Computed values

Crystal, Symmetry, Case, Method, Remark, Result
zinc-blende gallium(III) phosphide, No. 216, S_P, r²SCAN, -, Bader charge of the S atom in charge state +1 -0.95 e; Bader charge of the S atom in charge state 0 -0.95 e
gas-phase dissociative electron attachment e⁻ + PtMe3(OH) → PtMe2(OH) + CH3⁻, -, -, PBE0-D3(BJ)//ωB97X-D3(BJ), not checked against measurements, "E_th (thermochemical, 0 K) 2.11 eV"
transition state for diffusion of O into the Si-terminated tetragonal WSi2(112) surface, -, "1.2 O/nm², most stable subsurface site at depth ≤ 2.15 Å ↔ most stable site at depth 2.15–4.3 Å", rev-vdW-DF2, -, largest host-lattice atomic displacement u_max 0.66 Å; host-lattice distortion energy E_dist 1.64 eV
amorphous In-Ga-Zn oxide (In:Ga:Zn = 1:2:1), -, "O atom (bonded to 1 In, 1 Ga and 1 Zn at 1.83 to 2.16 Å), defect-free, quenched sample 2", HSE06 on r2SCAN geometries, such values missed their lab check; a learned potential made the glass, ¹⁷O quadrupolar coupling constant C_Q 4.64 MHz
"Ir(111), with a quarter layer of O in fcc hollows (2×2)", -, "C atom (bonded to N and 2 C; C-N 1.35 Å, C-C 1.39 to 1.41 Å) of intact adsorbed benzotriazole, coverage 0.98 per nm²", PBEsol ΔSCF on r2SCAN+rVV10 geometries, not checked against measurements, "core-level C 1s binding-energy shift (relative to C bonded to N and 2 C in gaseous benzotriazole, 1.36, 1.39 and 1.41 Å from its heavy neighbours, after adding the adsorbate-free surface's work function) -0.30 eV"
KIn₄, No. 139, r2SCAN-optimized geometry, r2SCAN + Boltzmann transport with a constant relaxation time, this method missed its lab check on Hall coefficients for a constant mean free path; the mean Hall coefficient's sign depends on the scattering that is assumed; so anisotropic that a polycrystal's value can lie far from the mean, "weak-field ordinary Hall coefficient at 295 K with the magnetic field along the a axis -1.68 ×10⁻¹⁰ m³/C; low-field ordinary R_H (295 K, H ∥ c) 1.47 ×10⁻¹⁰ m³/C; 295 K ordinary Hall coeff. (low field, avg. over directions, − for electrons, + for holes) -0.633 ×10⁻¹⁰ m³/C"
wurtzite AlN with La on 8.33% of the cation sites, -, "(0001) film at +1% biaxial strain, one quasi-random Al44La4N48 cell", r2SCAN+rVV10, this method missed its lab check, "electronic dielectric constant in the basal plane 4.69; extraordinary component of the high-frequency dielectric tensor, E ∥ c 4.82"
Si₂N₂O in the amorphous state, -, "one H2O molecule, in the limiting constriction of one cell, whose centre lies 1.94 Å from the nearest atom of the undistorted network, shortest contact 1.62 Å for H···O", transition-state theory on r2SCAN+rVV10, "not checked against measurements; a learned potential made the glass; for the intact gas, which may also react with the glass; the gas reacts beyond the saddle; uncertain by an order of magnitude or more; a real film may be far more permeable", log10 of that cell's dilute-gas permeability in mol/(m s Pa) at 200 °C -41.8; log10 of that cell's dilute-gas permeability in mol/(m s Pa) at 400 °C -34.3; log10 of that cell's dilute-gas permeability in mol/(m s Pa) at 900 °C -26.6
reaction Cu(hfac)2* → Cu(hfac)* + hfac* on Al-terminated θ-CuAl2(001) precovered with 2.7 C2H5 per nm², -, "1.83 nm² cell, hfac: hexafluoroacetylacetonate", harmonic transition-state theory on RPBE//rev-vdW-DF2, "the surface itself rearranges; it may split as it lands; DFT didn't follow the whole path; may be too fast, as any rise to the separated fragments isn't counted", log10(k_f/s⁻¹) at 200 °C 10.1; log10(k_f/s⁻¹) at 300 °C 10.5; log10(k_f/s⁻¹) at 400 °C 10.9
Cl on the Mo site at the (112)[11̄0] symmetric tilt grain boundary in C11b MoSi₂, -, 1 solute atom per 0.82 nm², r²SCAN, not checked against measurements, "Rice-Wang change in cleavage work per impurity atom (negative when embrittling), impurity at its minimum-energy site on either cleaved surface -4.88 eV; ΔW_sep (solute at its lowest-energy fracture-surface site) -0.96 J m-2; solute segregation energy to the free surface of MoSi₂, substitutional bulk reference, most favourable site on either fracture surface (negative favours segregation) -7.01 eV"
bare Ru(0001), -, "reaction Ru(C6H6)(chd) → C12H13Ru* + H* (by C-H scission; Ru(C6H6)(chd) = (benzene)(1,3-cyclohexadiene)ruthenium) at a full inhibitor layer of (dimethylamino)trimethylsilane (bound by SiMe3(NMe2) → SiC5H14N* + ½ H2; 1.9 per nm²), less one molecule per cell,, 1.57 nm² cell", r2SCAN+rVV10, not checked against measurements, reaction energy from the separated reactants to the adsorbed products -2.34 eV
"fluorinated bixbyite In₂O₃(111), F areal density 3.4 × 10¹⁴ cm⁻²", -, "ligand transfer F* + SiCl4 → Cl* + SiFCl3, which hands Cl to a top In atom (originally bonded to 3 O and 3 F), in-plane supercell area: 1.78 nm2", RPBE//r2SCAN+rVV10, not checked against measurements, "binding energy of the reactant on the surface before reaction (negative if bound) 0.36 eV; net reaction energy including product desorption, relative to the separated reactants -0.64 eV; reaction energy from the separated reactants to the adsorbed products, before desorption -0.27 eV; energy change on desorption of the gaseous product -0.37 eV"